compound  symmetry  system  theory  result
Ti5Ge3  P63/mcm  Fe substituting for Ge, 1 in 12  PBEsol  DOS within ~0.4 eV of E_F 0.824 states/eV per atom
hexagonal In₂AlAs₃  P6₃mc  -  vdW-DF3-opt2  theoretical E_LUMO − E_HOMO 0.070 eV
monoclinic Pb₃Sn₂Se₂Te₃  C2/m  -  HSE06  theoretical band gap 0.44 eV
orthorhombic Y₄BiTe₂S  Imma  -  PBEsol  volume 26.9 Å³/atom